With PET-OMat-S (machine-learned potential), we obtain for Mg3Cd2Zn3O8 (Cm) an average volume per atom of 13 Å³ per atom.

With PBEsol, we obtain for NbRh (Pmma) a density of states within about 0.4 eV of the Fermi energy of 0.886 states/eV per atom.

With HSEsol, we obtain for NdPd2Sn2 (I4/mmm) (uniaxial ε_[100] = -3%, ε⊥ = 0) a largest single-site spin moment (m_max) of 3.085 Bohr magnetons.

Calculations on AlNbO4 (P21212) with r2SCAN yield an electron effective mass of 1.33 m₀.

With MACE-MPA-0 (machine-learned potential), we obtain for LaCeCu2Ge2 (P-6m2) a lowest zone-center optical phonon frequency (negative if imaginary) of 45.16 cm⁻¹.

With r2SCAN, we obtain for NbAu2Co (P4/mmm) (on the lattice of NbIr2Co) a density of states within about 0.2 eV of the Fermi energy of 0.989 states/eV per atom, an average Fermi velocity of 2.812 10⁵ m/s, a degree of spin polarisation around EF of 51.85 % and a largest single-site spin moment (m_max) of 1.689 Bohr magnetons.

With EAM (force field), we obtain for MoPt3 (P63/mmc) an average volume per atom of 16 Å³ per atom.

With PBEsol, we obtain for ordered Ga0.25Sc0.75N (Imm2) a heat of formation of -1.5 eV per atom.

Calculations on Ca2MgGeN (P4/mmm) with PBEsol yield a density of states within about 0.2 eV of the Fermi energy of 0.482 states/eV per atom, a shear modulus (VRH average) of 47.38 GPa, an isotropic Young's modulus in the Voigt–Reuss–Hill (VRH) scheme of 114.5 GPa, an elastic stiffness constant C11 of 120.4 GPa, an elastic stiffness constant C12 of 17.89 GPa and an elastic stiffness constant C13 of 46.68 GPa.

With HSE06, we obtain for Ti2GaC (R3m) a density of states within about 0.2 eV of the Fermi energy of 0.211 states/eV per atom, an average Fermi velocity of 6.144 10⁵ m/s, a shear modulus (VRH average) of 122.1 GPa, an isotropic Young's modulus in the Voigt–Reuss–Hill (VRH) scheme of 289.6 GPa, an elastic stiffness constant C11 of 345.2 GPa and an elastic stiffness constant C12 of 73.87 GPa.

Calculations on WMoAs2Br2 (P3m1) (under biaxial strain of -2% in the (0001) plane) with r²SCAN+rVV10 yield an average volume per atom of 20 Å³ per atom.

Calculations on AuBe5-type UNi5 (under biaxial strain of +4.5% in the (111) plane) with PBEsol yield a lowest zone-center optical phonon frequency (negative if imaginary) of 65.10 cm⁻¹.

Calculations on Ge4SSe2Te (Pm) with LDA yield a hole effective mass (harmonic mean over directions) of 0.317 m₀.

Calculations on Pd5SnPb (P4/mmm) (under uniaxial strain of -0.5% in the [001] direction) with r2SCAN yield a density of states within about 0.2 eV of the Fermi energy of 0.248 states/eV per atom, a strain energy of 0.115 meV per atom and a stress along the uniaxial loading direction (positive for tension) of -0.411 GPa.

With PBEsol, we obtain for Sc5Ga3 (P4/mmm) a density of states within about 0.2 eV of the Fermi energy of 0.824 states/eV per atom.

Calculations on Mn3FeAl4 (P4/mmm) (-4.5% uniaxial strain along [001], other dimensions held) with PBEsol yield a mean distance to the closest neighbouring atom of 2.460 Å, a shortest Fe nearest-neighbour distance of 2.409 Å and a maximum first-shell bond length around iron of 2.409 Å.